| compound | symmetry | system | theory | remark | ⁹¹Zr isotropic hyperfine coupling constant [MHz] |
|---|---|---|---|---|---|
| ordered Hf0.5Zr0.5O2 | #7 | Mg_Hf–Sr_Hf, polar orthorhombic phase, Hf and Zr in alternate (001) planes, charge -1, spin 1/2, about C1 symmetry, nucleus: Zr with 7 O at 2.04 to 2.50 Å, 3.46 Å from the atom with the most spin | PBEsol on HSE06 geometries | this charge is never the stable one; the isotropic part is numerically unsure by about 3 MHz; the isotropic part lacks core polarization | 4.53 |